WMo2O6 in P42/mnm, (110) surface, ending in O over 2 O by r2SCAN+U => moment within spheres of topmost atoms (Mo) 1.50 μB